Simulation summary

Within r2SCAN+rVV10, P63/mmc CrSb(0001) on C2/m TaSb2(20-1) is found to have a W_sep of 1.81 J/m2, a minimum interfacial distance of 2.59 Å and a work function of CrSb minus that of TaSb2 of -1.46 eV.
aluminum nitride (0001) with a thallium overlayer was studied in DFT-r2SCAN, where its interface energy per unit area equals 2.17 J/m2.
Within r2SCAN+rVV10, a film of hexagonal holmium(0001) on orthorhombic V2MoO8(010) (remark: this method failed a lab check: work of separation) is found to have a W_sep of 7.70 J/m2.
Within r2SCAN+rVV10 with HSE06 band edges, a film of hexagonal LiPd(10-10) on orthorhombic lanthanum yttrium oxide (100) (remark: this method failed a lab check: a barrier's change between two metals on one substrate) is found to have an electron injection barrier of 2.95 eV and a hole injection barrier of 3.41 eV.
P4/ncc Sr3SiO5(101) on R-3m Bi2Se3(0001) was studied in r2SCAN+rVV10 with HSE06 band edges, where its valence-band edge of Sr3SiO5 above that of Bi2Se3 equals -1.20 eV.
Within r2SCAN with HSE06 band edges, InAlP2(110) with an aluminum overlayer (remark: this method failed a lab check: a barrier's change between two contacts on one III–V crystal; this method failed a lab check: a barrier's change between two nitrides or other such compounds on Si or Ge) is found to have an electron injection barrier of 1.03 eV and a hole injection barrier of 1.21 eV.
Within DFT-r2SCAN, B-doped type-A CoSi2/Si(111) interface (B on Si site) (0.65×10¹⁴ per cm²) (remark: another sort of site lies lower; a nearly equal site gives another shift; the contact is strongly strained; the reference site may not be converged; an idealized interface; this method failed its lab check) is found to have a ΔE_seg (bulk Si → interface) of -0.40 eV and a segregation energy from bulk CoSi2 of -1.14 eV.
gallium antimonide (110) with a hafnium monosilicide overlayer was studied in DFT-r2SCAN, where its interface energy per unit area equals 1.07 J/m2.
Within DFT-r2SCAN, gallium nitride (0001) with an Au2Bi overlayer is found to have an interface energy per unit area of 1.08 J/m2.
Within r2SCAN+rVV10 with HSE06 band edges, a cubic barium stannate (110)/silica(100) [P4_12_12] stack is found to have a valence-band edge of BaSnO3 above that of SiO2 of 1.44 eV and a conduction-band edge of BaSnO3 above that of SiO2 of -3.53 eV.
silicon(110) with a nickel monosilicide overlayer, with interfacial Sr was studied in DFT-r2SCAN, where its interface energy per unit area equals 1.06 J/m2.
Within r2SCAN+rVV10 with HSE06 band edges, the cadmium fluoride (111)/niobium(110) interface is found to have an electron injection barrier of -0.01 eV.